According to r2SCAN+rVV10, Al_4 on OH-covered monoclinic HfO₂(1̄11) (terminal OH: 2.3 nm⁻², bridging OH: 2.3 nm⁻²) (lowest-energy flat-lying configuration) (remark: the flat form isn't level) has a minimum intra-cluster Al-Al bond length of 2.47 angstrom, a distance to the nearest surface O atom of 1.80 angstrom, a cluster net spin magnetic moment from Hirshfeld analysis of 0.0 μ_B and a cluster–substrate binding energy excluding the relaxation of the detached cluster (positive = bound) of 5.00 eV.
At the r2SCAN+rVV10 level, a 3-atom Al cluster on TiN(111) capped by 1 ML F occupying the N sites of the following layer (lowest-energy 3D or upright configuration) (remark: an idealized termination) shows a minimum intra-cluster Al-Al bond length of 2.48 angstrom, a distance to the nearest surface F atom of 1.80 angstrom, a Σq_Bader over the cluster atoms of 1.02 e, a cluster net spin magnetic moment from Hirshfeld analysis of 0.0 μ_B and a cluster–substrate binding energy excluding the relaxation of the detached cluster (positive = bound) of 0.52 eV.